Simulation summary

Calculations on AuPt (R-3m, No. 166) with DFT-PBE yield a D(E) averaged from about 0.2 eV below to about 0.2 eV above E$_{F}$ of 0.601 states/eV per atom, an average v$_{F}$ of 6.245 10⁵ m/s, a shear modulus (VRH average) of 44.95 GPa, a Hill Young's modulus E$_{H}$ of 125.1 GPa, a ΔE (vs. P-6m2 phase) of -16.66 meV atom⁻¹ and a polycrystalline Poisson's ratio ν (Hill average) of 0.391.
Calculations on AuLiSe (P4/mmm, No. 123) with WC (remark: doubtful: it includes the strain energy of another functional's geometry) yield a heat of formation of -0.3 eV atom⁻¹.